Computed values

Q: What does r²SCAN give for Sc<sub>4</sub>AsSe<sub>3</sub> (space group Cmmm, #65)?
A: The longest distance from Se to its first shell of neighbours is 2.825 Å.

Task: estimate the r²SCAN+D3(BJ) result for VMo3S7Se (space group Cm) (-3% uniaxial strain along [001]).
Answer: longest distance from Se to its first shell of neighbours 2.517 Å and mean transverse strain 0.611 %

Task: estimate the r²SCAN+D3(BJ) result for C<sub>26</sub>H<sub>18</sub>Se<sub>2</sub> (space group P-1, #2) (external pressure of 1 GPa).
Answer: longest distance from Se to its first shell of neighbours 1.932 Å and change in volume -6.902 %

Q: What does HSE give for AlLaTeSe (space group Pm, #6) (uniaxial [010] strain of -2.25%)?
A: The longest distance from Se to its first shell of neighbours is 2.565 Å and the mean transverse strain is 0.724 %.